First-principles data

optB88-vdW//r2SCAN+rVV10 gives MoCl5 adsorbed on a full inhibitor layer of 1-octanethiol (bound by OctSH → C8H17S* + ½ H2; 5.6 per nm²) on clean TiN(100) surface (slab cell with a surface area of 1.78 nm²) (remark: not checked against measurements) a molecular adsorption energy (negative if bound) of -0.88 eV.

optB88-vdW//r2SCAN+rVV10 predicts that SiH3(NSi2H6) adsorbed on a full inhibitor layer of aniline (bound by aniline → C6H6N* + ½ H2; 2.7 per nm²), less one molecule per cell, on bare W(110) surface (slab cell with a surface area of 1.48 nm²) (remark: not checked against measurements) has a molecular adsorption energy (negative if bound) of -3.12 eV.